Calculated properties

| Compound | Space group | Method | Remark | Result |
|---|---|---|---|---|
| Sr2LaNbO6 | C2/m | DFT (r2SCAN) | - | m_h* (harmonic average over directions) 3.194 m0 |
| scandium gallium aluminum phosphide (Sc2GaAl3P6) | P31m, No. 157 | r2SCAN-L | - | m_h* (harmonic average over directions) 3.633 m0 |
| K2TlAsBr6 | R3 | DFT-PBEsol | - | m_h* (harmonic average over directions) 0.230 m0; G_H 5.67 GPa; Young's modulus E in the Hill approximation 15.30 GPa; c11 27.06 GPa; c12 16.28 GPa |
| silver hafnium niobium oxide (AgHfNbO5) | C2/c, No. 15 | DFT (LDA) | doubtful | m_h* (harmonic average over directions) 3.963 m0 |